r2SCAN + spin-orbit coupling run on K3NaCu2H6 (P-3m1, trigonal) finished: valence spin splitting = 0.00 meV, valence spin splitting coefficient α = 0.00 eV Å, conduction spin splitting = 0.00 meV, conduction spin splitting coefficient α = 0.00 eV Å
r2SCAN + spin-orbit coupling run on BiF3 (bismuth trifluoride) (P63/mmc, hexagonal) finished: valence spin splitting = 0.00 meV, valence spin splitting coefficient α = 0.00 eV Å, conduction spin splitting = 0.00 meV, conduction spin splitting coefficient α = 0.00 eV Å